First-principles data

| Formula | Symmetry | Method | Remark | Magnetization M [μB/atom] |
|---|---|---|---|---|
| TiRh₃Bi₁₂ | R-3 | r2SCAN+rVV10 | - | 0.0 |
| MgScNb₃VN₆ | P6₃22 | GGA-PBEsol | - | 0.1 |
| Cu₂NiN₂F₄ | P2/m | r2SCAN+rVV10 | the magnetic order is undecided | 0.2 |
| KIrO₄ | I4₁/amd | r²SCAN | - | 0.0 |
| Zr₃CoZn | P4/mmm | r²SCAN | the magnetic order is undecided | 0.2 |
| Al₅BiP₄ | Pca2₁ | r2SCAN+rVV10 | - | 0.0 |
| PdSe | R-3m | r2SCAN+rVV10 | - | 0.0 |
| In₂SbSe₅ | Cmmm | r2SCAN+rVV10 | - | 0.0 |
| W3N5 | Cmcm | r²SCAN | - | 0.0 |
| HgGa₂SnAs₄ | I-4 | r2SCAN+rVV10 | - | 0.0 |
| CoRh₃Bi₈ | P1 | r2SCAN+rVV10 | - | 0.0 |
| CuBi₃ | Pnma | r2SCAN+rVV10 | - | 0.0 |
| CaAu₃BiF₂ | P4/nmm | r²SCAN | - | 0.0 |
| BaSrZrO₄ | Pmmn | r²SCAN | - | 0.0 |
| KHgSn | C2/m | r2SCAN+rVV10 | - | 0.0 |
| PdSi₆ | Pmm2 | r²SCAN | - | 0.0 |
| Cu₃Mn₂SbO₆ | C2/m | r2SCAN+U | - | 0.0 |
| HfP₂ | P2₁/m | r2SCAN+rVV10 | - | 0.0 |
| LiBC₇ | Pnma | r²SCAN | - | 0.0 |
| CoGaNbO₆ | Pc | r2SCAN+U | the magnetic order is undecided | 0.1 |
| Pd₁₅P₂ | R-3 | r²SCAN | - | 0.0 |
| Y2Mg4C3Se | P63/mmc | r²SCAN | - | 0.0 |
| ScNi₂Al | Pnma | r²SCAN | - | 0.0 |
| InSi₂Sb | Cc | r2SCAN+rVV10 | - | 0.0 |
| MoNi2Cu | P4/mmm | r²SCAN | - | 0.0 |
| Ti₃PtP₂ | Pmc2₁ | r2SCAN+rVV10 | - | 0.0 |
| Ag2Zn2SiO5 | C2 | r²SCAN | - | 0.0 |
| MnP₂O₇ | Pa-3 | r2SCAN+U | - | 0.3 |
| ZrCoPd2 | P63/mcm | r²SCAN | the magnetic order is undecided | 0.2 |
| Mn3Se2S | P-3m1 | r2SCAN+rVV10 | - | 0.0 |
| Ag₂CdGeTe₄ | P-42m | r2SCAN+rVV10 | - | 0.0 |
| inverse trirutile Cr₂WO₆ | - | r2SCAN+U | - | 0.0 |